Y incorporated on the Zr sublattice (site 1 of 2) in zirconium cobalt boride (ZrCo₃B₂) (No. 166) (1/6 substitution) was studied in r²SCAN, where its cell parameter a equals 8.366 Å, its unit-cell edge length c equals 9.034 Å, its average bond length at the dopant site (20 nearest neighbors) equals 2.930 Å and its per-atom volume change ΔV/V_0 equals 0.953 %.
A neutral vacant Mn site in Mn-Ru-Fe-Al compound MnRuFeAl (No. 160) (relative to the pure elements, supercell of 32 atoms) was studied in MACE-MPA-0 (machine-learned potential) (remark: doubtful), where its defect formation enthalpy ΔH_f equals 2.37 eV.
A neutral S vacancy (site 4 of 4) in CdHgSSe (Cm) (32-atom cell, from the pure elements) was studied in GGA-PBEsol, where its defect formation enthalpy ΔH_f equals 1.87 eV.
Within r2SCAN+rVV10, Sb incorporated on the Zn sublattice (site 2 of 6) in Zn₆MgSe₅Te₂ (No. 160) (1/18 substitution) (remark: doubtful: it includes the strain energy of another functional's geometry) is found to have an energy of substitution of 2.63 eV.
Within MS0, the RaLi₂GeSe₄ (100) surface (No. 121) (7.0 Å thin film) is found to have an E_vac − E_CBM of 3.39 eV.
Within MS0, ZrAsS (Immm) is found to have an average DOS within approximately ±0.2 eV of the Fermi level of 0.179 states/eV per atom.
Rb₂AsOF₅ (No. 107) was studied in HSE, where its B_0 equals 18 GPa.
Ag2PbBr4 (C2/m) was studied in r²SCAN, where its calculated minimum direct band gap equals 2.969 eV.
Within GGA-PBEsol, the (010) surface of In2Al3As5 (Cm) (8.3 Å film) is found to have an E_vac − E_VBM of 5.22 eV.
Bi incorporated on the Fe sublattice (next to 8 Fe) in iron silicide (Fe₁₁Si₅) (No. 221) (1/22 substitution) was studied in GGA-PBEsol, where its average DOS within approximately ±0.4 eV of the Fermi level equals 0.710 states/eV per atom, its spin polarization near the Fermi level equals 35.56 %, its net spin magnetization integrated over the cell equals 21.15 Bohr magnetons and its largest on-site spin moment equals 2.657 Bohr magnetons.
A neutral vacant Ti site (site 1 of 2) in titanium chromium nitride (Ti₃CrN₄) (No. 47) (relative to the pure elements, supercell of 32 atoms) was studied in r²SCAN, where its defect formation enthalpy ΔH_f equals 3.56 eV.
Ge incorporated on the Sb sublattice in SnNiRhLaSb (No. 67) (1/6 substitution) was studied in r²SCAN, where its energy of substitution equals 0.15 eV.